{"formula": "underdense amorphous InGaZnO4 of density 5.24 g/cm³", "case": "O atom (bonded to 1 In, 1 Ga and 1 Zn; 2.88 Å from the defect) at an O vacancy holding one H (charge -1; as H on metal; the missing O was bonded to 1 In, 1 Ga and 1 Zn; nearest metals Ga at 1.7 Å, Zn at 1.9 Å, Zn at 2.9 Å, In at 3.2 Å and In at 3.6 Å)", "xc": "HSE06 on r2SCAN geometries", "remark": "such values missed their lab check; a learned potential made the glass; it may ionize in a larger cell; metals trap two of the electrons, and in HSE06 such forms are almost never as stable as charge +1", "¹⁷O QCC (C_Q) [MHz]": 5.34}